Sc5Ge3 (P63/mcm), Nb_Sc center (8-fold site), Nb doping level: 10% by LAK -> electronic density of states near the Fermi level (within about 0.4 eV) 0.592 states/eV per atom
Mg2Rh (I4/mcm), Ag_Mg center, site fraction 1/16 by DFT (r2SCAN) -> electronic density of states near the Fermi level (within about 0.4 eV) 0.417 states/eV per atom
TaNb3W3Mo (R3m), Hf_Ta center, site fraction 1/4 by DFT (PBEsol) -> electronic density of states near the Fermi level (within about 0.4 eV) 0.742 states/eV per atom
Y2Pd6B (Fm-3m), neutral Pd-on-Y antisite, 36-atom cell by DFT (r2SCAN) -> electronic density of states near the Fermi level (within about 0.4 eV) 0.386 states/eV per atom
V3Si (Fm-3m) by WC -> electronic density of states near the Fermi level (within about 0.4 eV) 1.075 states/eV per atom
B1 TaC, Zr_Ta center, site fraction 1/27 by r2SCAN+SOC -> electronic density of states near the Fermi level (within about 0.4 eV) 0.299 states/eV per atom
Y2ZnAl (Amm2), Cd_Zn center, site fraction 1/6 by hybrid DFT (HSE06) -> electronic density of states near the Fermi level (within about 0.4 eV) 0.691 states/eV per atom
RuPdGaAl (Pmmm), Cd_Ga center, site fraction 1/8 by r2SCAN+SOC -> electronic density of states near the Fermi level (within about 0.4 eV) 0.256 states/eV per atom
BaYP2O8 (P-3m1), Cl substituting for O (1-fold site), 1 in 24 by DFT-LDA -> electronic density of states near the Fermi level (within about 0.4 eV) 0.656 states/eV per atom
In2CuAu3Sn3 (P3m1), neutral Au_In center (4-fold site), 36-atom supercell by DFT (r2SCAN) -> electronic density of states near the Fermi level (within about 0.4 eV) 0.345 states/eV per atom
Ti10PdSb5 (C2) by DFT-LDA -> electronic density of states near the Fermi level (within about 0.4 eV) 1.028 states/eV per atom
Zr3C2Sn MAX phase, Sc_Zr center (3-fold site), site fraction 1/18 by DFT (r2SCAN) -> electronic density of states near the Fermi level (within about 0.4 eV) 0.247 states/eV per atom
Ta2W4CN5 (P3m1), neutral V_W center (site 1 of 4), 48-atom supercell by TM -> electronic density of states near the Fermi level (within about 0.4 eV) 0.316 states/eV per atom
FePtPd2 (P4/mmm), neutral V_Pt center, 32-atom supercell by DFT (r2SCAN) -> electronic density of states near the Fermi level (within about 0.4 eV) 0.738 states/eV per atom, spin polarisation of the electronic states near the Fermi level -41.89 %, total spin moment ms of the cell 36.25 μ_B, largest on-site spin moment 3.518 μ_B
Zr2S3 (P-31c), Ta_Zr center (site 2 of 3), site fraction 1/16 by HSE03 -> electronic density of states near the Fermi level (within about 0.4 eV) 0.369 states/eV per atom
Co2AlSi2 (P-3m1) by DFT (PBEsol) -> electronic density of states near the Fermi level (within about 0.4 eV) 0.335 states/eV per atom
Hf4C3Sb (P63/mmc), neutral V_C center (site 1 of 2), 48-atom supercell by DFT (PBEsol) -> electronic density of states near the Fermi level (within about 0.4 eV) 0.339 states/eV per atom
Nb2Mo2S3Se5 (Cm) by rVV10 -> electronic density of states near the Fermi level (within about 0.4 eV) 0.411 states/eV per atom
Ca2AuGa (P4/mmm), neutral Ca vacancy, 32-atom cell by HSE12s -> electronic density of states near the Fermi level (within about 0.4 eV) 0.469 states/eV per atom
Ca4Pt3 (R-3m) by DFT-LDA -> electronic density of states near the Fermi level (within about 0.4 eV) 0.352 states/eV per atom
PtTe (R-3m) by hybrid DFT (HSE06) -> electronic density of states near the Fermi level (within about 0.4 eV) 0.376 states/eV per atom
Pd2ZnIn (Fm-3m) by vdW-DF-C09 -> electronic density of states near the Fermi level (within about 0.4 eV) 0.344 states/eV per atom
Fe4Co3NiB4 (Amm2), neutral V_Fe center (site 2 of 3), 36-atom supercell by DFT (PBEsol) -> electronic density of states near the Fermi level (within about 0.4 eV) 0.929 states/eV per atom, spin polarisation of the electronic states near the Fermi level -29.28 %, total spin moment ms of the cell 26.25 μ_B, largest on-site spin moment 2.088 μ_B
MnFe4PdNi4 (P4mm), Pt substituting for Fe (site 2 of 4), 12.5% Pt by DFT (PBEsol) -> electronic density of states near the Fermi level (within about 0.4 eV) 0.934 states/eV per atom, spin polarisation of the electronic states near the Fermi level -31.42 %, total spin moment ms of the cell 31.84 μ_B, largest on-site spin moment 3.257 μ_B
MgTi2O4 (R3m), S substituting for O (site 4 of 4), 1 in 16 by DFT-LDA -> electronic density of states near the Fermi level (within about 0.4 eV) 0.507 states/eV per atom
NaBaTa2O6 (C2/m), N_O center (site 2 of 2), site fraction 1/18 by DFT (r2SCAN) -> electronic density of states near the Fermi level (within about 0.4 eV) 0.150 states/eV per atom
In3Se4 (R-3m), Al_In center (3-fold site), site fraction 1/12 by r2SCAN+D3(BJ) -> electronic density of states near the Fermi level (within about 0.4 eV) 0.164 states/eV per atom
Sc3NiAu2 (P4/mmm), Cd substituting for Au, 1 in 8 by DFT-LDA -> electronic density of states near the Fermi level (within about 0.4 eV) 0.845 states/eV per atom
ScIBr (P21/m), S substituting for Br, 1 in 8 by DFT-LDA -> electronic density of states near the Fermi level (within about 0.4 eV) 0.698 states/eV per atom
YScIn6 (P4/mmm), Pb_In center (next to 8 In and 4 Y), site fraction 1/24 by MS-B86bl -> electronic density of states near the Fermi level (within about 0.4 eV) 0.420 states/eV per atom
MnAl2 (Fddd), neutral V_Mn center, 24-atom supercell by HSE12 -> electronic density of states near the Fermi level (within about 0.4 eV) 0.403 states/eV per atom, spin polarisation of the electronic states near the Fermi level -34.42 %, total spin moment ms of the cell 21.41 μ_B, largest on-site spin moment 3.797 μ_B
Lu2Au2Sn (P42/mnm) by hybrid DFT (HSE06) -> electronic density of states near the Fermi level (within about 0.4 eV) 0.300 states/eV per atom